DFT results

| Crystal | Space group | Case | Theory | Remark | Result |
|---|---|---|---|---|---|
| Nb4GeC2Sb | P-6m2, #187 | neutral antimony self-interstitial, 32-atom supercell | HSE03 | - | density of electronic states g(E) within roughly 0.4 eV on either side of the Fermi level 0.406 states/eV per atom |
| Sn2Ni4CaSr | P-6m2, #187 | antimony at the tin position, 1/8 substitution | DFT-HSE06 | - | energy of substitution -0.7 eV |
| Si7C | Cm, #8 | boron at the carbon position (site 2 of 2), 1/4 substitution | DFT-PBEsol | doubtful: it relaxed to a cell whose proportions differ from the given one's by over 8% | density of electronic states g(E) within roughly 0.4 eV on either side of the Fermi level 0.108 states/eV per atom |
| In5Au3Sb | Imm2, #44 | (010)-oriented surface, 13.9 Å thick film | DFT-r2SCAN | - | γ_surf 0.6 J/m2 |
| Y4RuCu2Zn | R-3m | (11-20) surface, 12.2 Å film | vdW-DF2 | - | density of electronic states g(E) within roughly 0.2 eV on either side of the Fermi level 0.772 states/eV per atom |
| Nb2TaN3 | P-3m1, #164 | zirconium at the niobium position (site 1 of 2), 1/16 substitution | r²SCAN+SOC | - | density of electronic states g(E) within roughly 0.4 eV on either side of the Fermi level 0.208 states/eV per atom |
| Mo3TiTe8 | Pmm2, #25 | neutral molybdenum vacancy (site 2 of 3), 24-atom supercell | DFT-r2SCAN | - | density of electronic states g(E) within roughly 0.4 eV on either side of the Fermi level 0.664 states/eV per atom |
| Rh3IrGe4 | Pm | neutral Ge vacancy (site 4 of 4), 32-atom cell, from the pure elements | DFT-HSE06 | doubtful: it includes the strain energy of another functional's geometry | E_form 3.6 eV |
| ordered W0.75Mo0.25C | - | (100) thin film, film thickness ca. 7 Å, Miller–Bravais indices {11-20} in the underlying hexagonal lattice | mBEEF | - | work function Φ 4.5 eV |
| Ga6V10C | P-31m, #162 | - | DFT-PBEsol | - | density of electronic states g(E) within roughly 0.4 eV on either side of the Fermi level 0.743 states/eV per atom |
| Rb4I3BrF4 | Amm2, #38 | - | DFT-HSE06 | - | average bond length from Br to its 2 closest atoms 2.741 Å |
| YMnPt6 | P4/mmm | Pd substituting for Pt (next to 8 Pt and 4 Y), 1 in 24 | DFT-HSE06 | - | density of electronic states g(E) within roughly 0.4 eV on either side of the Fermi level 0.486 states/eV per atom; near-EF spin polarization -3.36 %; M_tot per cell 23.52 μB; max. atomic spin moment ms 4.398 μB |